DFT results

A Br interstitial in WN [Pm-3m, #221] (Br on the N site with the host atom pushed off it, p(HBr) = p(H2) = 1 bar, assuming no compound formation) was studied in r²SCAN+rVV10 on rescaled r²SCAN geometries (remark: not checked against measurements; the lowest interstitial has a host atom off its site, which may take a high barrier to reach; in the undisturbed crystal it would dissolve less, bind to vacancies much more strongly and perhaps move faster; the small cell strains the interstitial, raising its energy), where its log10 of the solubility in Br atoms per host atom (100 °C) equals -80.9, its log10 of the solubility in Br atoms per host atom (400 °C) equals -46.8 and its log10 of the solubility in Br atoms per host atom (800 °C) equals -31.0.
Within r²SCAN, interstitial Ca in a-SiCN:H with 21 at.% H (+2 charge state, Fermi level at the middle of the gap, averaged over supercells using the most stable site in each) (remark: not checked against measurements; the glass is a bond-switching model; the guest binds to a flaw of the glass in some cells; the glass settled further in some cells) is found to have a solution energy (against bulk Ca) of -1.86 eV and a solution energy (against a free Ca atom) of -3.96 eV.
An O atom (neighbours Ga at 1.86 Å (which has 4 O), In at 2.25 Å (5 O), In at 2.35 Å (6 O), In at 2.41 Å (6 O); 2.4 Å from the defect) at an O vacancy (charge 0; the missing O was bonded to 1 In and 2 Ga; nearest metals Ga at 1.7 Å, Ga at 2.0 Å, In at 2.4 Å, In at 2.9 Å and Ga at 3.7 Å) in a-InGaO (In:Ga = 2:1) was studied in r²SCAN with half a core hole (remark: such values missed their lab check; a learned potential made the glass; it may ionize in a larger cell), where its shift of the onset of the O K-edge absorption (relative to the same atom without the defect) equals -0.44 eV and its shift of the centroid of the O K-edge absorption (relative to the same atom without the defect) equals -0.37 eV.
Within r²SCAN molecular dynamics, the recoil ejection of HfCl from the surface of rearranged form of bare monoclinic HfO2(001), then modified (added HCl: 5.7 per nm²) (E_recoil = 15.44 eV applied to HfCl as a whole along the outward surface normal, 5 Hf-O and 1 Hf-Cl surface bonds, Hf 2.21 Å below the topmost atom, 1.06 nm² cell, 0 K, single trajectory, desorbing fragment = kicked atoms and any ligands dragged along, minus those lost) (remark: may be off, as the trajectory didn't conserve energy well) is found to have a rise of the departing fragment (at 162.95 fs) of 3.50 Å, a rise of the departing fragment (at 220.01 fs) of 4.00 Å, a rise of the departing fragment (at 279.72 fs) of 4.51 Å and a rise of the departing fragment (at 339.57 fs) of 5.01 Å.
Within r²SCAN on r²SCAN+rVV10 geometries, the reaction Si-N + HCl → Si-Cl + H-N of one molecule with one Si-N bond in amorphous Si4O5N2 (at one 1.84 Å bond picked for a low product, with the attacked Si bonded to 3 O and 1 N, and the leaving N to 3 Si at angles of 110° and 142° to the bond) (remark: barely checked against measurements; a learned potential made the glass; probably about 0.2 eV too low, to judge by coupled cluster on molecules) is found to have a transition-state energy (relative to the free gas and the empty glass) of 2.01 eV and an activation barrier (from the molecule's lowest state beside the bond) of 0.08 eV.
Within RPBE, Nb diffusion along the Σ7 (321)[-111] symmetric tilt grain boundary in bcc Mo (remark: the same calculation in r2SCAN missed its lab check; may depend on the cell's width) is found to have a migration barrier of the Nb interstitial or interstitialcy (along [1-45]) of 2.90 eV.
An ordered monolayer of the carboxylic acid C11H5F17O2 (R-COOH → RCOO* + ½ H2, R = 1H,1H,2H,2H-perfluorodecyl) on bare Pt(111) (3.75 molecules per nm², 1 per cell) was studied in optB88-vdW on rev-vdW-DF2 geometries (remark: not checked against measurements; noisy by about 0.05 eV), where its work function of the uncoated surface equals 6.00 eV.
Within harmonic transition-state theory on optB88-vdW//rev-vdW-DF2, the reaction SiH3N(CH3)2* → SiH2N(CH3)2* + H* on Co/Si-terminated CoSi(100) precovered with 0.6 iPr-dad per nm² (1.56 nm² cell, iPr-dad: 1,4-diisopropyl-1,4-diazabutadiene) (remark: the same calculation in rev-vdW-DF2 missed its lab check on clean surfaces' barriers; may be too fast, as any rise to the separated fragments isn't counted) is found to have a log10 of the reaction probability per collision from the gas (300 °C, if the layer doesn't block it) of 0.0.
An O atom (bonded to 2 Ga and 2 Zn; 3.29 Å from the defect) at interstitial H (charge -1; as a hydroxyl; nearest metals Zn at 2.2 Å, Zn at 2.5 Å, Ga at 2.7 Å, Ga at 2.8 Å and Ga at 3.0 Å) in amorphous Ga-Zn oxide (Ga:Zn = 1:1) was studied in LAK on r²SCAN geometries (remark: such values missed their lab check; a learned potential made the glass; metals trap two of the electrons; the sign means little, as η is near 1), where its quadrupole coupling C_Q of ¹⁷O equals -2.80 MHz.
The band of the O-H stretch of weakly hydrogen-bonded OH bonded to Si (the higher in wavenumber of 2 such; 2 modes per cell) at the reacting site before the step O-H* + Si(nPr)(OMe)3 → O-Si(OMe)3* + C3H8 on (101)-oriented alpha-cristobalite SiO2 with 4.9 Q3 Si-OH surface sites per nm² (cell covering 1.6 square nanometres) was studied in r²SCAN+rVV10 (remark: such values missed their lab check in r2SCAN+rVV10), where its harmonic wavenumber (intensity-weighted mean) equals 3773 cm-1 and its harmonic wavenumber with D in place of H equals 2748 cm-1.
Within RPBE on r²SCAN geometries, Rh in solid solution in ZrN [Fm-3m, #225] (chemical potentials bounded by the elemental phases or spontaneous vacancy formation, competing compounds not considered) (remark: the same calculation in r2SCAN missed its lab check) is found to have an equilibrium activation energy of diffusion by Zr vacancies, from its most stable site (Zr-rich) of 5.59 eV, an equilibrium activation energy of diffusion by N vacancies, from its most stable site (Zr-rich) of 3.02 eV, an equilibrium activation energy of diffusion by Zr vacancies, from its most stable site (N-rich) of 2.38 eV and an equilibrium activation energy of diffusion by N vacancies, from its most stable site (N-rich) of 7.69 eV.
Within r²SCAN, an In atom (bonded to 5 O; 3.95 Å from the defect) at interstitial H (charge -1; as a hydroxyl; nearest metals Zn at 2.6 Å, In at 2.9 Å, In at 2.9 Å, Ga at 3.0 Å and In at 3.1 Å) in amorphous phase of In-Ga-Zn-O with 3:1:1 cation stoichiometry (remark: such values missed their lab check, which had only other elements; a learned potential made the glass; it may ionize in a larger cell; metals trap two of the electrons, and in HSE06 such forms are almost never as stable as charge +1) is found to have a quadrupole coupling C_Q of ¹¹⁵In of 73 MHz and a field-gradient asymmetry η of 0.77.
Within optB88-vdW//rev-vdW-DF2, CH3 adsorbed on Rh(111) precovered with 1.9 (Cp) per nm² (1.57 nm² cell) (remark: the same calculation in rev-vdW-DF2 missed its lab check on clean surfaces) is found to have an adsorption energy (negative if bound) of -2.00 eV.
An O atom (bonded to 2 In and 2 Zn; 3.85 Å from the defect) at interstitial H (charge +1; as a hydroxyl; nearest metals Zn at 2.5 Å, In at 2.6 Å, In at 2.6 Å, In at 2.7 Å and In at 3.1 Å) in a-InZnO (In:Zn = 1:1) was studied in LAK on r²SCAN geometries (remark: such values missed their lab check; a learned potential made the glass; includes a lasting rearrangement of the glass), where its quadrupole coupling C_Q of ¹⁷O equals 2.10 MHz.
A Ga atom (bonded to 4 O; 3.22 Å from the defect) at an O vacancy (charge +2; the missing O was bonded to 2 Ga and 1 Zn; nearest metals Ga at 2.2 Å, Zn at 2.5 Å, Ga at 2.9 Å, Ga at 3.0 Å and Ga at 3.2 Å) in amorphous In-Ga-Zn oxide (In:Ga:Zn = 1:4:1) was studied in HSE06 on r²SCAN geometries (remark: such values missed their lab check; a learned potential made the glass; includes a lasting rearrangement of the glass), where its quadrupole coupling C_Q of ⁷¹Ga equals -25.3 MHz.
Within PBEsol, the band of the umbrella of GeH3 bonded to Ge (mixed with the umbrella of GeH3 bonded to Si; one mode per cell) at the reacting site after the step Ge2H6(g) → GeH3* + GeH3* (at the two atoms of one dimer (bare Si and bare Ge)) on Si(001)-(2×1) surface terminated with hydrogen except at the reaction site (cell covering 2.4 square nanometres) (remark: not checked against measurements; the product may have lower forms; rough, from few k-points) is found to have an infrared intensity (per cell, summed over both in-plane directions) of 260 km/mol.